{"formula": "La2Ru", "sg": "#62", "xc": "DFT-r2SCAN", "ωp [eV]": 1.90, "Fermi-surface rms average of vF [×10⁵ m/s]": 3.12, "ρ0λ product [×10⁻¹⁶ Ω m²]": 46.5, "ωp,min [eV]": 1.59, "highest plasma frequency ωp in any direction [eV]": 2.21, "ρλ along the most favorable axis [×10⁻¹⁶ Ω m²]": 35.8}
{"formula": "Y5InGa2", "sg": "#140", "xc": "DFT-r2SCAN", "ωp [eV]": 1.75, "Fermi-surface rms average of vF [×10⁵ m/s]": 2.31, "ρ0λ product [×10⁻¹⁶ Ω m²]": 40.3, "ωp,min [eV]": 1.25, "highest plasma frequency ωp in any direction [eV]": 1.96, "ρλ along the most favorable axis [×10⁻¹⁶ Ω m²]": 32.4}
{"formula": "La3Zn4Sn4", "sg": "#12", "xc": "DFT-r2SCAN", "ωp [eV]": 2.46, "Fermi-surface rms average of vF [×10⁵ m/s]": 4.28, "ρ0λ product [×10⁻¹⁶ Ω m²]": 38.6, "ωp,min [eV]": 2.30, "highest plasma frequency ωp in any direction [eV]": 2.72, "ρλ along the most favorable axis [×10⁻¹⁶ Ω m²]": 31.6}
{"formula": "Ca2Ag", "sg": "C2/m", "xc": "DFT-r2SCAN", "ωp [eV]": 4.01, "Fermi-surface rms average of vF [×10⁵ m/s]": 5.33, "ρ0λ product [×10⁻¹⁶ Ω m²]": 17.6, "ωp,min [eV]": 3.59, "highest plasma frequency ωp in any direction [eV]": 4.65, "ρλ along the most favorable axis [×10⁻¹⁶ Ω m²]": 13.8}
{"formula": "Sr2TiNbO6", "sg": "#123", "xc": "r2SCAN+U", "ωp [eV]": 3.48, "Fermi-surface rms average of vF [×10⁵ m/s]": 5.29, "ρ0λ product [×10⁻¹⁶ Ω m²]": 21.9, "ωp,min [eV]": 3.44, "highest plasma frequency ωp in any direction [eV]": 3.50, "ρλ along the most favorable axis [×10⁻¹⁶ Ω m²]": 21.2}
{"formula": "Cu11Zn", "sg": "#10", "xc": "DFT-r2SCAN", "ωp [eV]": 8.46, "Fermi-surface rms average of vF [×10⁵ m/s]": 10.6, "ρ0λ product [×10⁻¹⁶ Ω m²]": 7.50, "ωp,min [eV]": 8.14, "highest plasma frequency ωp in any direction [eV]": 8.83, "ρλ along the most favorable axis [×10⁻¹⁶ Ω m²]": 6.98}
{"formula": "CaLa2Rh4Ga3", "sg": "#115", "xc": "DFT-r2SCAN", "ωp [eV]": 3.01, "Fermi-surface rms average of vF [×10⁵ m/s]": 3.95, "ρ0λ product [×10⁻¹⁶ Ω m²]": 22.7, "ωp,min [eV]": 2.78, "highest plasma frequency ωp in any direction [eV]": 3.41, "ρλ along the most favorable axis [×10⁻¹⁶ Ω m²]": 19.9}
{"formula": "Y2RuRhGe2", "sg": "#26", "xc": "DFT-r2SCAN", "ωp [eV]": 2.33, "Fermi-surface rms average of vF [×10⁵ m/s]": 2.86, "ρ0λ product [×10⁻¹⁶ Ω m²]": 28.0, "ωp,min [eV]": 1.79, "highest plasma frequency ωp in any direction [eV]": 2.99, "ρλ along the most favorable axis [×10⁻¹⁶ Ω m²]": 17.1}
{"formula": "Cu2GaSe3", "sg": "#9", "xc": "DFT-r2SCAN", "ωp [eV]": 2.71, "Fermi-surface rms average of vF [×10⁵ m/s]": 3.55, "ρ0λ product [×10⁻¹⁶ Ω m²]": 25.6, "ωp,min [eV]": 2.35, "highest plasma frequency ωp in any direction [eV]": 3.10, "ρλ along the most favorable axis [×10⁻¹⁶ Ω m²]": 19.3}
{"formula": "NaYbS2", "sg": "#166", "xc": "DFT-r2SCAN", "ωp [eV]": 0.84, "Fermi-surface rms average of vF [×10⁵ m/s]": 1.08, "ρ0λ product [×10⁻¹⁶ Ω m²]": 106, "ωp,min [eV]": 0.32, "highest plasma frequency ωp in any direction [eV]": 1.00, "ρλ along the most favorable axis [×10⁻¹⁶ Ω m²]": 78.2}
{"formula": "Sr3MgZn", "sg": "#63", "xc": "DFT-r2SCAN", "ωp [eV]": 3.32, "Fermi-surface rms average of vF [×10⁵ m/s]": 4.39, "ρ0λ product [×10⁻¹⁶ Ω m²]": 21.4, "ωp,min [eV]": 2.79, "highest plasma frequency ωp in any direction [eV]": 3.58, "ρλ along the most favorable axis [×10⁻¹⁶ Ω m²]": 18.7}
{"formula": "UOsB4", "sg": "Cmmm", "xc": "DFT-r2SCAN", "ωp [eV]": 2.30, "Fermi-surface rms average of vF [×10⁵ m/s]": 2.15, "ρ0λ product [×10⁻¹⁶ Ω m²]": 23.6, "ωp,min [eV]": 2.14, "highest plasma frequency ωp in any direction [eV]": 2.47, "ρλ along the most favorable axis [×10⁻¹⁶ Ω m²]": 20.6}